DFT results

Q: What does r2SCAN give for Nb4Pd3PtGe4 (Pm, No. 6)?
A: The formation energy is -0.54 eV/atom.

Q: What does PBEsol give for CuInSeS (Cc)?
A: The formation energy is -0.46 eV/atom.

Task: estimate the HSE06 result for Rb2PtTe2 (Immm, No. 71) (remark: doubtful: it includes the strain energy of another functional's geometry).
Answer: formation energy -0.97 eV/atom

Task: estimate the PET-MAD-S 1.6 (machine-learned potential) result for BaYPd2Ga2 (P-3m1, No. 164).
Answer: formation energy -0.82 eV/atom